Computed values

a free-standing (110) film of 10 cation layers cut from rock salt (Fm-3m) MgO, 2×2 cell, with 7 H2O taken up on each face per 50 Å² cell by LDA on r2SCAN+rVV10 geometries (remark: not checked against measurements) => energy relative to the bulk rock salt (Fm-3m) phase and free H2O at 0 K -279.6 meV per cation